Calculated properties

The V_Si-H_i associate in diamond cubic Si in Fd-3m, no. 227 was studied in HSE06, where its pair binding energy for Fermi level at the valence band maximum (energy released on pairing) equals 1.57 eV, its pair binding energy for Fermi level in the middle of the gap (energy released on pairing) equals 2.20 eV and its pair binding energy for neutral pair from neutral constituents (energy released on pairing) equals 2.58 eV.
Within PBE0, the Ga_In-Si_In associate in cubic In2O3 is found to have a pair binding energy for Ga_In[1+] + Si_In[1+] ⇌ (Ga_In-Si_In)[2+] (energy released on pairing) of 0.59 eV and a pair binding energy for Ga_In[0] + Si_In[1+] ⇌ (Ga_In-Si_In)[1+] (energy released on pairing) of 0.17 eV.
The B_Si-F_O associate in HfSiO4 in I41/amd, no. 141 was studied in HSE06 (remark: the host may rearrange around F_O(-1)), where its pair binding energy for B_Si[1−] + F_O[1−] ⇌ (B_Si-F_O)[2−] (energy released on pairing) equals -0.35 eV.
Within PBE0, Sc on Mg's site next to a vacancy of O in MgO in Fm-3m is found to have a pair binding energy for Sc_Mg[1+] + V_O[2+] ⇌ (Sc_Mg-V_O)[3+] (energy released on pairing) of -1.28 eV, a pair binding energy for Sc_Mg[1+] + V_O[1+] ⇌ (Sc_Mg-V_O)[2+] (energy released on pairing) of -0.63 eV, a pair binding energy for Sc_Mg[1+] + V_O[0] ⇌ (Sc_Mg-V_O)[1+] (energy released on pairing) of -0.01 eV and a pair binding energy for Sc_Mg[0] + V_O[0] ⇌ (Sc_Mg-V_O)[0] (energy released on pairing) of 0.54 eV.
The Be_Ga-N_O associate in beta-Ga2O3 was studied in HSE06, where its pair binding energy for Fermi level in the middle of the gap (energy released on pairing) equals -0.10 eV, its pair binding energy for Fermi level at the conduction band minimum (energy released on pairing) equals -0.95 eV and its pair binding energy for neutral pair from neutral constituents (energy released on pairing) equals 0.70 eV.
Within HSE06, the V_Se-V_W associate in 2H-WSe2 (remark: v_Se–v_W(-3) may not be converged) is found to have a pair binding energy for V_Se[1−] + V_W[2−] ⇌ (V_Se-V_W)[3−] (energy released on pairing) of 1.58 eV.
Within HSE06, the C_O-F_O associate in α-quartz SiO2 in P3221, no. 154 (remark: C_O–F_O(-1) has rearranged away from the named sites) is found to have a pair binding energy for C_O[0] + F_O[1−] ⇌ (C_O-F_O)[1−] (energy released on pairing) of 5.04 eV.
Within r2SCAN, the Ti_Hf-N_i associate in monoclinic HfO2 (remark: Ti_Hf–N_i(-3) can rearrange into a lower defect; Ti_Hf–N_i can rearrange into a lower defect; N_i(-3) can rearrange into a lower defect; the host may rearrange around N_i(-3); N_i can rearrange into a lower defect) is found to have a pair binding energy for Ti_Hf[0] + N_i[3−] ⇌ (Ti_Hf-N_i)[3−] (energy released on pairing) of 0.66 eV.
The Ca_Al-V_Al associate in sapphire (Al2O3) was studied in PBE0 (remark: Ca_Al–v_Al can rearrange into a lower defect; v_Al can rearrange into a lower defect), where its pair binding energy for Ca_Al[1−] + V_Al[1−] ⇌ (Ca_Al-V_Al)[2−] (energy released on pairing) equals 0.85 eV and its pair binding energy for Ca_Al[1−] + V_Al[2−] ⇌ (Ca_Al-V_Al)[3−] (energy released on pairing) equals 0.06 eV.
The Al_Hf-Sr_Hf associate in ordered Hf0.5Zr0.5O2 in Pc, no. 7 (an ordered alloy) was studied in PBE0, where its pair binding energy for Al_Hf[1−] + Sr_Hf[2−] ⇌ (Al_Hf-Sr_Hf)[3−] (energy released on pairing) equals 0.12 eV.
Within r2SCAN, Mg on Al's site next to Sc on Al's site in wurtzite AlN in P63mc is found to have a pair binding energy for Mg_Al[0] + Sc_Al[0] ⇌ (Mg_Al-Sc_Al)[0] (energy released on pairing) of 0.05 eV and a pair binding energy for Mg_Al[1−] + Sc_Al[0] ⇌ (Mg_Al-Sc_Al)[1−] (energy released on pairing) of 0.01 eV.
The F_O-Si_Sc associate in cubic Sc2O3 was studied in PBE0, where its pair binding energy for F_O[1+] + Si_Sc[1+] ⇌ (F_O-Si_Sc)[2+] (energy released on pairing) equals 0.20 eV, its pair binding energy for F_O[1+] + Si_Sc[1−] ⇌ (F_O-Si_Sc)[0] (energy released on pairing) equals 0.98 eV and its pair binding energy for F_O[1−] + Si_Sc[1−] ⇌ (F_O-Si_Sc)[2−] (energy released on pairing) equals 1.07 eV.
Ga on Zn's site next to Sn on Zn's site in wurtzite ZnO in P63mc was studied in HSE06, where its pair binding energy for Fermi level at the valence band maximum (energy released on pairing) equals -0.81 eV, its pair binding energy for Fermi level in the middle of the gap (energy released on pairing) equals -0.81 eV, its pair binding energy for Fermi level at the conduction band minimum (energy released on pairing) equals 0.00 eV and its pair binding energy for neutral pair from neutral constituents (energy released on pairing) equals 0.00 eV.
Within HSE06, the Ga_Zr-Sc_Zr associate in m-ZrO2 (remark: the host may rearrange around Ga_Zr–Sc_Zr(0)) is found to have a pair binding energy for Ga_Zr[0] + Sc_Zr[0] ⇌ (Ga_Zr-Sc_Zr)[0] (energy released on pairing) of 1.60 eV.
Within r2SCAN, the Al_Ge-H_i associate in diamond-cubic Ge is found to have a pair binding energy for Al_Ge[1−] + H_i[1+] ⇌ (Al_Ge-H_i)[0] (energy released on pairing) of 0.65 eV.
Within HSE06, the V_Ca-F_i associate in CaF2 in Fm-3m, no. 225 (remark: the host may rearrange around v_Ca–F_i(+1); the host may rearrange around v_Ca(+1); a lower state of v_Ca(+1) may be missing) is found to have a pair binding energy for V_Ca[1+] + F_i[0] ⇌ (V_Ca-F_i)[1+] (energy released on pairing) of 0.80 eV.
Within HSE06, the Hf_In-Zn_Ga associate in InGaZnO4 in P2/m, no. 10 (an ordered alloy) is found to have a pair binding energy for Fermi level at the valence band maximum (energy released on pairing) of 0.07 eV, a pair binding energy for Fermi level in the middle of the gap (energy released on pairing) of 0.36 eV, a pair binding energy for Fermi level at the conduction band minimum (energy released on pairing) of 0.36 eV and a pair binding energy for neutral pair from neutral constituents (energy released on pairing) of 2.73 eV.
The Mg_C-V_C associate in diamond (C) was studied in r2SCAN (remark: Mg_C–v_C(-4) may not be converged), where its pair binding energy for Mg_C[2−] + V_C[2−] ⇌ (Mg_C-V_C)[4−] (energy released on pairing) equals 6.06 eV.
Hf on Si's site next to a vacancy of Si in beta-Si3N4 in P63/m was studied in HSE06 (remark: Hf_Si–v_Si(-4) may not be converged; Hf_Si–v_Si can rearrange into a lower defect; some electrons of Hf_Si(-2) may be the host's own; v_Si(-4) may not be converged; v_Si can rearrange into a lower defect), where its pair binding energy for Fermi level at the conduction band minimum (energy released on pairing) equals 0.59 eV.
Within HSE06, the N_O-Si_La associate in hexagonal La2O3 (remark: N_O–Si_La(+6) may not be converged; the host may rearrange around N_O(+5); N_O(+5) may not be converged) is found to have a pair binding energy for N_O[5+] + Si_La[1+] ⇌ (N_O-Si_La)[6+] (energy released on pairing) of 0.92 eV.
The Cl_Se-V_Se associate in sphalerite ZnSe was studied in HSE06 (remark: the host may rearrange around Cl_Se–v_Se(+1)), where its pair binding energy for Fermi level in the middle of the gap (energy released on pairing) equals -0.12 eV.
The H_i-H_i associate in cubic Y2O3 was studied in HSE06, where its pair binding energy for H_i[1+] + H_i[1+] ⇌ (H_i-H_i)[2+] (energy released on pairing) equals -0.24 eV, its pair binding energy for H_i[1−] + H_i[1+] ⇌ (H_i-H_i)[0] (energy released on pairing) equals 0.41 eV and its pair binding energy for H_i[1−] + H_i[1−] ⇌ (H_i-H_i)[2−] (energy released on pairing) equals -0.32 eV.
Within HSE06, the O_S-Ta_W associate in 2H-WS2 is found to have a pair binding energy for Fermi level at the valence band maximum (energy released on pairing) of 0.23 eV, a pair binding energy for Fermi level in the middle of the gap (energy released on pairing) of 0.23 eV, a pair binding energy for Fermi level at the conduction band minimum (energy released on pairing) of 0.23 eV and a pair binding energy for neutral pair from neutral constituents (energy released on pairing) of 0.23 eV.
Within HSE06, the Zn_Ga-V_Ga associate in cubic GaSb is found to have a pair binding energy for Fermi level in the middle of the gap (energy released on pairing) of -0.25 eV and a pair binding energy for Fermi level at the conduction band minimum (energy released on pairing) of -0.66 eV.